Simulation summary

## wurtzite-structure AlN containing 8.33 at.% magnesium and 8.33 at.% hafnium relative to total cations, (0001) film, in-plane biaxial strain +2%, a single quasi-random Al40Mg4Hf4N48 configuration
LDA results
remark: not checked against measurements
longitudinal sound speed along c at open circuit: 8.52 km/s

## wurtzite ZnO with Si on 4.17% of the cation sites and compensating vacancies on 4.17% of the cation sites, stress-free, one quasi-random Zn44Si2O48 cell
LDA results
remark: not checked against measurements
longitudinal sound speed along c at open circuit: 6.30 km/s